{"formula": "cubic NiMg", "sg": "Pm3̄m", "case": "(110) face, thickness t = 12.8 Å", "xc": "DFT-PBEsol", "density of states within about 0.2 eV of the Fermi energy [states/eV per atom]": 0.532}
{"formula": "SnGe", "sg": "F-43m", "xc": "DFT (r2SCAN)", "remark": "doubtful", "density of states within about 0.2 eV of the Fermi energy [states/eV per atom]": 0.012}
{"formula": "fluorite-type CoSi₂", "case": "(111) face, thickness t = 12.2 Å", "xc": "DFT-PBEsol", "density of states within about 0.2 eV of the Fermi energy [states/eV per atom]": 0.511}
{"formula": "HfTaN2", "sg": "P-6m2", "case": "(11-20) surface, 4.5 Å film", "xc": "DFT-PBEsol", "density of states within about 0.2 eV of the Fermi energy [states/eV per atom]": 0.711}
{"formula": "L12 LuGa₃", "xc": "DFT-PBEsol", "density of states within about 0.2 eV of the Fermi energy [states/eV per atom]": 0.384, "avg. Fermi velocity vF [10⁵ m/s]": 7.899}
{"formula": "W2GeSi3", "sg": "Amm2", "case": "(010) surface, 4.6 Å film", "xc": "DFT-PBEsol", "density of states within about 0.2 eV of the Fermi energy [states/eV per atom]": 0.801}
{"formula": "tetragonal BaCoNiAs₂", "sg": "I4̄m2", "xc": "DFT-PBEsol", "density of states within about 0.2 eV of the Fermi energy [states/eV per atom]": 0.988, "spin polarization ratio near the Fermi energy [%]": -17.41, "largest atomic spin magnetic moment [μB]": 0.671}
{"formula": "orthorhombic HfPtSi₂", "sg": "Pmc2₁", "case": "(010) face, thickness t = 20.4 Å", "xc": "DFT (LDA)", "density of states within about 0.2 eV of the Fermi energy [states/eV per atom]": 0.536}
{"formula": "rhombohedral AlTaCSi", "sg": "R3m", "case": "(112̄0) face, thickness t = 9.1 Å", "xc": "AM05", "density of states within about 0.2 eV of the Fermi energy [states/eV per atom]": 0.327}
{"formula": "tetragonal LaOs₂Si₂", "sg": "I4/mmm", "case": "(100) face, thickness t = 8.4 Å", "xc": "WC", "density of states within about 0.2 eV of the Fermi energy [states/eV per atom]": 0.850}
{"formula": "hexagonal RuIr", "sg": "P6̄m2", "case": "(112̄0) face, thickness t = 6.8 Å", "xc": "DFT-PBE", "density of states within about 0.2 eV of the Fermi energy [states/eV per atom]": 1.411}
{"formula": "rhombohedral Bi", "case": "(0001) face, thickness t = 11.5 Å", "xc": "DFT (LDA)", "remark": "doubtful", "density of states within about 0.2 eV of the Fermi energy [states/eV per atom]": 0.101}
{"formula": "fcc Co", "case": "(111) face, thickness t = 8.0 Å", "xc": "DFT-PBEsol", "density of states within about 0.2 eV of the Fermi energy [states/eV per atom]": 0.781, "spin polarization ratio near the Fermi energy [%]": -61.58, "largest atomic spin magnetic moment [μB]": 1.698}
{"formula": "TiSi2-type TiGe₂", "case": "(010) face, thickness t = 6.4 Å", "xc": "r²SCAN+rVV10", "density of states within about 0.2 eV of the Fermi energy [states/eV per atom]": 0.455}
{"formula": "monoclinic ScInNb₂S₄Se₄", "sg": "Cm", "case": "free-standing 2D crystal, 1-layer-thick film", "xc": "PBE+D3(BJ)", "density of states within about 0.2 eV of the Fermi energy [states/eV per atom]": 0.177}
{"formula": "tetragonal Hg₂In", "sg": "I4/mmm", "case": "(100) face, thickness t = 9.2 Å", "xc": "optB88-vdW", "density of states within about 0.2 eV of the Fermi energy [states/eV per atom]": 0.366}
{"formula": "monoclinic TiTaGe₂Si₂", "sg": "C2", "case": "(100) face, thickness t = 8.5 Å", "xc": "DFT-PBEsol", "density of states within about 0.2 eV of the Fermi energy [states/eV per atom]": 0.564}
{"formula": "TiCoCu2", "sg": "Pmmm", "case": "(110) surface, 8.7 Å film", "xc": "DFT-PBEsol", "remark": "doubtful", "density of states within about 0.2 eV of the Fermi energy [states/eV per atom]": 0.926, "spin polarization ratio near the Fermi energy [%]": -24.64, "largest atomic spin magnetic moment [μB]": 0.967}
{"formula": "tetragonal Hf₂Pd", "sg": "I4/mmm", "case": "(100) face, thickness t = 4.9 Å", "xc": "r²SCAN+D3(BJ)", "density of states within about 0.2 eV of the Fermi energy [states/eV per atom]": 0.802}
{"formula": "ζ′-Ag₂Ga", "case": "(101̄0) face, thickness t = 13.6 Å", "xc": "DFT-PBE", "remark": "doubtful", "density of states within about 0.2 eV of the Fermi energy [states/eV per atom]": 0.349}
{"formula": "monoclinic NbMoS₄", "sg": "Cm", "xc": "PBE+D3(BJ)", "density of states within about 0.2 eV of the Fermi energy [states/eV per atom]": 0.485}
{"formula": "Hf2RuNi", "sg": "P4/mmm", "case": "(110) surface, 8.9 Å film", "xc": "WC", "density of states within about 0.2 eV of the Fermi energy [states/eV per atom]": 0.805}
{"formula": "FeB-type TiSi", "sg": "Pnma", "case": "(001) face, thickness t = 5.0 Å", "xc": "DFT-PBEsol", "density of states within about 0.2 eV of the Fermi energy [states/eV per atom]": 1.225}
{"formula": "orthorhombic WPtNi", "sg": "Imm2", "case": "(010) face, thickness t = 7.5 Å", "xc": "DFT-PBEsol", "density of states within about 0.2 eV of the Fermi energy [states/eV per atom]": 1.063}